First-principles data

Within r2SCAN on HSE06 geometries, a Ge–Ca defect pair (Ge_Al–Ca_Al) in aluminium nitride (spin-1/2 center with charge -1 and roughly C1 symmetry) (remark: this charge is never the stable one) is found to have a spin population summed over all Al atoms of 0.17 electrons, a spin population summed over all Ca atoms of 0.00 electrons, a spin population summed over all Ge atoms of 0.28 electrons and a spin population summed over all N atoms of 0.54 electrons. Within PBEsol on HSE06 geometries, Mg at the Al position (Mg_Al) in θ-aluminum(III) oxide [C2/m] (charge +1, spin 1, on the Al site with 6 O at a mean 1.93 Å, about Cs symmetry) is found to have a spin population summed over all Al atoms of -0.03 electrons, a spin population summed over all Mg atoms of -0.01 electrons and a spin population summed over all O atoms of 2.03 electrons.